ordered Ga₀.₈₇₅Al₀.₁₂₅As (F4̄3m), point defect Rh_Al, alloy with an ordered atomic arrangement | r²SCAN | Bader charge on Rh for defect charge state q = +2: -0.05 e | Bader charge on Rh for defect charge state q = +1: -0.05 e | Bader charge on Rh for defect charge state q = -2: -0.16 e